Computed values

[HSE06 hybrid DFT] rhombohedral Br₂CsI [R-3m]: calculated least direct gap = 3.12 eV
[r2SCANh] Cu4WS5 [F-43m]: calculated least direct gap = 1.33 eV, density = 4.16 g/cm³, energy above competing phases = 144 meV/atom